{"compound": "α-Ti", "space_group": "P63/mmc", "system": "+0.5% uniaxial strain along [1-100]", "method": "PBE", "electronic density of states near the Fermi level (within about 0.2 eV) [states/eV per atom]": 1.087, "strain energy [meV/atom]": 0.169, "uniaxial stress σ (positive in tension) [GPa]": 0.595}
{"compound": "Ga2Ni2Sn", "space_group": "P4/mbm", "method": "r2SCAN", "electronic density of states near the Fermi level (within about 0.2 eV) [states/eV per atom]": 0.414}